First-principles data

Q: What does DFT-r2SCAN give for Li₃TaO₄ (C2/m)?
A: The E_f is -2.65 eV atom⁻¹.

Q: What does DFT-r2SCAN give for Zn₄O(PO₄)₂ (P2₁)?
A: The E_f is -2.06 eV atom⁻¹.

Task: estimate the DFT-r2SCAN result for ThNbN3 (Cmcm).
Answer: E_f -1.55 eV atom⁻¹

Task: estimate the DFT-r2SCAN result for TiFePdGa (F-43m).
Answer: E_f -0.45 eV atom⁻¹

Task: estimate the r²SCAN+U+rVV10 result for CoBrF2 (C2/m).
Answer: E_f -1.56 eV atom⁻¹

Q: What does DFT-r2SCAN give for Na₂Au₂Zn (Immm)?
A: The E_f is -0.33 eV atom⁻¹.

Task: estimate the DFT-r2SCAN result for YIrB (P-6m2).
Answer: E_f -0.75 eV atom⁻¹

Q: What does DFT-r2SCAN give for LaZrN₂ (R-3m)?
A: The E_f is -1.76 eV atom⁻¹.

Q: What does DFT-r2SCAN give for CuTi₆N₄ (Cmcm)?
A: The E_f is -1.52 eV atom⁻¹.

Q: What does DFT-r2SCAN give for CaCo2CP (Cmcm)?
A: The E_f is -0.43 eV atom⁻¹.

Q: What does DFT-r2SCAN give for Li₂AsHS₄ (Pmn2₁)?
A: The E_f is -0.63 eV atom⁻¹.

Q: What does DFT-r2SCAN give for Na₂Cu₂ThSe₄ (C2/m)?
A: The E_f is -1.22 eV atom⁻¹.

Q: What does DFT-r2SCAN give for Bi6GaNb3O18 (P1)?
A: The E_f is -2.01 eV atom⁻¹.

Task: estimate the DFT-r2SCAN result for CaOBr2 (Cm).
Answer: E_f -1.71 eV atom⁻¹

Task: estimate the DFT-r2SCAN result for Mo2MnB2 (P4/mbm).
Answer: E_f -0.50 eV atom⁻¹

Q: What does DFT-r2SCAN give for YbB₂O₄Cl (P-1)?
A: The E_f is -2.72 eV atom⁻¹.